Formula	Symmetry	Functional	Theoretical bandgap [eV]
rhombohedral CsKO8BrCl	R3m, #160	GW (G0W0 from PBEsol)	7.77
CoAs2O6	P-31m	LAK	1.88